Calculated properties

Sc-Ni-In compound Sc6NiIn2 (No. 189)
functional: r²SCAN
unscreened free-carrier plasma energy ħω_p: 2.95 eV
minimum Drude plasma frequency over polarization directions: 1.56 eV
lowest bulk plasmon energy: 13.09 eV
LSPR quality factor −ε′/ε″ (λ = 633 nm): 0.05
solar energy absorption of an opaque layer: 49 %
daylight transmission at 10 nm thickness: 34 %

Mg-Pd-Hg compound Mg3Pd2Hg3 (No. 189)
functional: r²SCAN
unscreened free-carrier plasma energy ħω_p: 5.85 eV
lowest bulk plasmon energy: 7.24 eV
LSPR quality factor −ε′/ε″ (λ = 633 nm): 1.5
solar energy absorption of an opaque layer: 21 %
daylight transmission at 10 nm thickness: 26 %
spectral width of the hyperbolic regime: 0.00 eV

SrCa2PdN (P4/mmm)
functional: r²SCAN
unscreened free-carrier plasma energy ħω_p: 3.56 eV
minimum Drude plasma frequency over polarization directions: 3.50 eV
lowest bulk plasmon energy: 1.22 eV
width of the transparency window above the plasmon: 0.00 eV
solar energy absorption of an opaque layer: 59 %
daylight transmission at 10 nm thickness: 40 %

DyCuGe (P63mc)
functional: r²SCAN
unscreened free-carrier plasma energy ħω_p: 2.21 eV
minimum Drude plasma frequency over polarization directions: 1.41 eV
lowest bulk plasmon energy: 15.06 eV
LSPR quality factor −ε′/ε″ (λ = 633 nm): 0.05
solar energy absorption of an opaque layer: 47 %
daylight transmission at 10 nm thickness: 23 %